bare GaN(10-10) following chlorine adsorption, 12.2 × 10¹⁴ cm⁻² Cl added, 0.99 nm² surface cell
functional: rev-vdW-DF2//r2SCAN+rVV10
remark: a rebuilt layer, which a real surface needn't reach
shift of the vacuum level from the unmodified surface (against the potential deep in the slab): 1.61 eV